First-principles data

Within GGA-PBEsol, V2IrTe6 (space group C2/m) is found to have a density of states within about 0.2 eV of the Fermi level of 0.620 states/eV per atom, a spin polarisation near the Fermi level of 44.58 % and a largest spin moment on one atom of 1.492 μB.